Computed values

Task: estimate the r2SCAN+rVV10 result for a surface Co atom (bonded to 7 Si, and to Hf of the adsorbate; 0.6 Å below the adsorbate-free surface's top heavy atom; one of 3 alike) beside intact adsorbed HfCp(NMe2)3 on bare CoSi2(111), ending in a Si-Co-Si trilayer (coverage 0.91 per nm²) (remark: partly dissociated, with a bond stretched by over 18%).
Answer: smallest bond length d(Co–Si) 2.26 Å, Co-Si bond length (max) 2.33 Å and r(Co_surf–Hf_ads) 3.22 Å